Calculated properties

Compound  Symmetry  Functional  Result
HfCu$_3$Zn  #11  r²SCAN  average volume of hafnium atoms by Bader partitioning 14.1 Å^3; average volume of copper atoms by Bader partitioning 14.1 Å^3; average volume of zinc atoms by Bader partitioning 13.4 Å^3
Ti$_3$PtC$_2$  #194  r²SCAN  average volume of titanium atoms by Bader partitioning 8.5 Å^3; average volume of platinum atoms by Bader partitioning 22.4 Å^3; average volume of carbon atoms by Bader partitioning 12.5 Å^3
Ce2TiReN6  P21/c  r²SCAN  average volume of cerium atoms by Bader partitioning 15.7 Å^3; average volume of titanium atoms by Bader partitioning 7.2 Å^3; average volume of rhenium atoms by Bader partitioning 9.8 Å^3; average volume of nitrogen atoms by Bader partitioning 11.7 Å^3
LaRhIr  #74  r²SCAN  average volume of lanthanum atoms by Bader partitioning 19.0 Å^3; average volume of rhodium atoms by Bader partitioning 17.6 Å^3; average volume of iridium atoms by Bader partitioning 19.9 Å^3
V$_2$Ni$_3$Si  #166  r²SCAN  average volume of vanadium atoms by Bader partitioning 10.6 Å^3; average volume of nickel atoms by Bader partitioning 12.4 Å^3; average volume of silicon atoms by Bader partitioning 12.2 Å^3
La4Au2N  Cmce  r²SCAN  average volume of lanthanum atoms by Bader partitioning 24.9 Å^3; average volume of gold atoms by Bader partitioning 39.1 Å^3; average volume of nitrogen atoms by Bader partitioning 15.4 Å^3
Ba3ZnON2  P4/mmm  r²SCAN  average volume of barium atoms by Bader partitioning 26.2 Å^3; average volume of zinc atoms by Bader partitioning 20.2 Å^3; average volume of oxygen atoms by Bader partitioning 18.0 Å^3; average volume of nitrogen atoms by Bader partitioning 18.9 Å^3
BiSe2Br4  P-1  r²SCAN+rVV10  average volume of bismuth atoms by Bader partitioning 22.1 Å^3; average volume of selenium atoms by Bader partitioning 27.5 Å^3; average volume of bromine atoms by Bader partitioning 38.9 Å^3
Mg$_6$AuZn$_2$  #164  r²SCAN  average volume of magnesium atoms by Bader partitioning 8.8 Å^3; average volume of gold atoms by Bader partitioning 37.9 Å^3; average volume of zinc atoms by Bader partitioning 39.8 Å^3
Ta$_4$Nb$_2$Fe$_7$  #166  r²SCAN  average volume of tantalum atoms by Bader partitioning 16.1 Å^3; average volume of niobium atoms by Bader partitioning 15.0 Å^3; average volume of iron atoms by Bader partitioning 13.2 Å^3
jadarite NaLiHSiB$_3$O$_8$  -  r²SCAN  average volume of sodium atoms by Bader partitioning 9.1 Å^3; average volume of lithium atoms by Bader partitioning 3.0 Å^3; average volume of hydrogen atoms by Bader partitioning 2.1 Å^3; average volume of silicon atoms by Bader partitioning 2.8 Å^3; average volume of boron atoms by Bader partitioning 1.3 Å^3; average volume of oxygen atoms by Bader partitioning 15.8 Å^3
C5H11NO2  Pnma  r²SCAN+rVV10  average volume of carbon atoms by Bader partitioning 8.1 Å^3; average volume of hydrogen atoms by Bader partitioning 5.3 Å^3; average volume of oxygen atoms by Bader partitioning 16.9 Å^3; average volume of nitrogen atoms by Bader partitioning 7.2 Å^3